{"formula": "RhCu7", "sg": "Fm-3m", "case": "-2% biaxial strain in the (001) plane", "xc": "PET-MAD-S 1.6 (machine-learned potential)", "atomic volume [Å³/atom]": 11.7}
{"formula": "Sn2ReS3Se3", "sg": "Cm", "xc": "r2SCAN+rVV10", "calculated band gap E_g [eV]": 0.00}
{"formula": "Mg2Ni2Al", "sg": "Immm", "xc": "MACE-MPA-0 (machine-learned potential)", "remark": "without LO-TO splitting", "ω_max(Γ) [cm^-1]": 355}
{"formula": "BaCrS2", "sg": "P4/nmm", "xc": "mBEEF", "DOS within ~0.2 eV of E_F [states/eV per atom]": 0.140, "spin polarization near E_F [%]": 97.96, "max. atomic spin moment m_s [Bohr magnetons]": 3.660}
{"formula": "Sn2GeZnO4", "sg": "Pm", "xc": "r2SCAN+rVV10", "hole eff. mass (directional harmonic avg.) [m_0]": 0.519}
{"formula": "Sn4Ge7C5", "sg": "Pm", "xc": "PBEsol", "ΔE_f [eV per atom]": 0.52}
{"formula": "MoRu12", "sg": "Im-3", "case": "cell parameters taken from MoAl12", "xc": "PBEsol+DMFT", "calculated band gap E_g [eV]": 0.00}
{"formula": "L21 MnCo2Si", "case": "+1.2% biaxial strain parallel to (001)", "xc": "LDA", "DOS within ~0.2 eV of E_F [states/eV per atom]": 0.378, "avg. Fermi velocity v_F [10⁵ m/s]": 4.315, "spin polarization near E_F [%]": 55.54, "max. atomic spin moment m_s [Bohr magnetons]": 2.862, "ΔE vs. the undeformed cell [meV per atom]": 3.282, "direction-averaged in-plane stress σ_ip (positive for tension) [GPa]": 4.090, "expt.": "unstrained MnCo2Si (L21, Fm-3m): ordered moment = 3.6 μB (for Mn)"}